crystal  system  functional  remark  result
amorphous InGaZnO₄  In atom (with a share of the trapped electrons; neighbours O at 2.15, 2.20 and 2.22 Å; nearest metal In at 2.85 Å; 2.95 Å from the defect) at interstitial H (charge -1; as a hydroxyl; nearest metals Ga at 2.7 Å, In at 2.8 Å, In at 2.8 Å, Zn at 2.9 Å and In at 2.9 Å)  r²SCAN ΔSCF  not checked against measurements; a learned potential made the glass; it may ionize in a larger cell; metals trap two of the electrons, and in HSE06 such forms are almost never as stable as charge +1; without the cell's charged background, about 0.2 eV higher per unit of positive charge  core-level In 3d binding-energy shift (relative to its element's mean in the defect-free film) -0.84 eV
diffusion of Cl toward the bulk at the Al/Rh-terminated RhAl(110) surface  1.3 Cl atoms/nm², from its most stable site on the surface to that 2.15 to 4.3 Å deep  rev-vdW-DF2  not checked against measurements; the saddle leads to a state with a displaced host atom  rate prefactor (300 °C) 9.2e+11 s⁻¹